Calculated properties

Task: estimate the r2SCAN+rVV10 result for triclinic AgHgCdTe3 (P-1, No. 2).
Answer: calculated band gap Eg 0.2 eV

Task: estimate the r2SCAN result for triclinic Ca16La7ZnSb8O48 (P1, No. 1).
Answer: average volume per atom 14 Å³ per atom

Q: What does HSE06 give for monoclinic Nd8O9Se3 (P21/m, No. 11) (remark: 4f levels left out)?
A: The calculated band gap Eg is 3.7 eV.

Task: estimate the r2SCAN result for hexagonal Hf4B2Te (P63/mmc, No. 194).
Answer: net magnetization 0.0 μB/atom

Task: estimate the r2SCAN result for tetragonal MgGa2SiN4 (I-42m, No. 121).
Answer: conduction-band density of states effective mass 0.28 m0, valence-band DOS effective mass 1.90 m0, minimum CB to CB+1 separation ΔE_min around the CBM 0.56 eV, m*e along the lightest axis 0.27 m0, heaviest principal electron mass 0.31 m0 and energy separation between the CBM and the opposite-spin conduction band edge 0.00 eV

Q: What does r2SCANh give for Cd16InGe8Si8P31 (P1)?
A: The theoretical density is 4.34 g/cm3.

Q: What does r2SCAN give for Nb6BiTe (P4/nmm)?
A: The net magnetization is 0.0 μB/atom.

Q: What does PBEsol give for orthorhombic CaNb2O4 (Cmm2, No. 35)?
A: The net magnetization is 0.0 μB/atom.

Task: estimate the RPBE result for the (110) surface of CrV2Te3 (Cmcm).
Answer: DFT (RPBE) adsorption energy for H* -0.47 eV

Q: What does r2SCAN give for orthorhombic TiSi2P2SeS (Pnma, No. 62)?
A: The average volume per atom is 21 Å³ per atom.

Task: estimate the the study of doping limits (r2SCAN+rVV10, against HSE06's band edges) result for CsGaSe2-mC64 (C2/c).
Answer: VBM-referenced Fermi energy at the hole-doping limit -0.42 eV and n-type doping limit below the CBM -0.02 eV

Task: estimate the r2SCAN result for the tetragonal ScFe4Co3 (104) surface (P4/mmm, No. 123).
Answer: work function φ 4.5 eV

Q: What does r2SCAN+rVV10 give for the rhombohedral NaYTe2 (10-14) surface (R-3m, No. 166)?
A: The E_surf is 0.5 J/m².

Q: What does r2SCAN give for hexagonal Zr2Sb (P63/mmc, No. 194)?
A: The theoretical density is 7.64 g/cm3, the energy relative to the most stable decomposition products is 171 meV atom⁻¹, the cohesive energy is 5.20 eV/atom and the total DOS at the Fermi energy is 1.07 per eV per atom.

Task: estimate the r2SCAN+rVV10 result for trigonal NbTeSe (P-3m1, No. 164).
Answer: formation energy per atom -0.8 eV/atom

In experiments on GeS2 (orthorhombic, Fdd2), the density is 2.94 g/cm³ (single crystal). In experiments on GeS2 (phase not stated), the cohesive energy is 3.63 eV per atom (heats of formation).
Task: estimate the r2SCAN+rVV10 result for orthorhombic GeS2 (germanium disulfide) (I212121, No. 24).
Answer: theoretical density 3.36 g/cm3, energy relative to the most stable decomposition products 26 meV atom⁻¹ and cohesive energy 3.78 eV/atom

Q: What does r2SCAN give for the orthorhombic YRhMoO6 (310) surface (Pna21, No. 33) (on: cation)?
A: The E_ads(H2O) on a metal or metalloid ion is -1.58 eV, the E_ads(NH3) on a metal or metalloid ion is -2.15 eV and the relative energy of adsorption ΔEad(H2O) − ΔEad(NH3) at a surface metal or metalloid ion is 0.57 eV.

Task: estimate the r2SCAN result for tetragonal CsScIr5Si2 (P4/mmm, No. 123).
Answer: shear modulus 55 GPa and E 135 GPa

Task: estimate the r2SCAN+rVV10 result for triclinic ZnI2 (zinc iodide) (P1, No. 1).
Answer: shear modulus 10 GPa and E 24 GPa

Task: estimate the r2SCAN result for the orthorhombic Pd3Pb3Bi4 (010) surface (Cmcm, No. 63).
Answer: E_surf 0.5 J/m²

Task: estimate the r2SCAN result for the tetragonal Hf3Cu2Ag (001) surface (P4/nmm, No. 129).
Answer: work function φ 4.0 eV

Task: estimate the r2SCAN result for Zr4PdCuGe4P2S2 (P-4m2).
Answer: B0 131 GPa

Q: What does r2SCAN give for tetragonal Sr23O22(O2)2 (P4/mmm, No. 123)?
A: The average volume per atom is 17 Å³ per atom.

Q: What does r2SCAN+rVV10 give for cubic Ge12Si11 (Pm-3n, No. 223)?
A: The B0 is 73 GPa.

Task: estimate the r2SCAN result for the (101) surface of InAlSb2 (I-42d).
Answer: E_surf 0.7 J/m²

Task: estimate the r2SCAN result for tetragonal MnNi8Zn3N3 (P4/mmm, No. 123).
Answer: formation energy per atom -0.2 eV/atom

Task: estimate the r2SCAN+rVV10 result for cubic IrSbTe (P213, No. 198).
Answer: average volume per atom 22 Å³ per atom

Task: estimate the r2SCAN result for monoclinic LiAlTa2Nb2O12 (C2/m, No. 12).
Answer: B0 173 GPa

Q: What does r2SCAN give for the cubic ZrVZn4 (100) surface (F-43m, No. 216)?
A: The work function φ is 4.2 eV.

Task: estimate the r2SCAN result for the hexagonal ScW3N6 (10-13) surface (P63/mcm, No. 193).
Answer: E_surf 1.1 J/m²

Task: estimate the PBEsol result for hexagonal Sc5Ir3 (P63/mcm, No. 193).
Answer: shear modulus 31 GPa and E 86 GPa

Q: What does HSE06 give for Ba2Pb4(OH)2S5 (R-3m)?
A: The calculated minimum vertical gap between the valence and conduction bands is 1.41 eV.